DFT results

Crystal; Space group; Functional; Sr 4d projected DOS at the Fermi level (states/eV per Sr atom); Zn 3d projected DOS at the Fermi level (states/eV per Zn atom); Ge 4s projected DOS at the Fermi level (states/eV per Ge atom); Ge 4p projected DOS at the Fermi level (states/eV per Ge atom)
SrZn3Ge2; C2/m; r²SCAN; 0.14; 0.007; 0.037; 0.22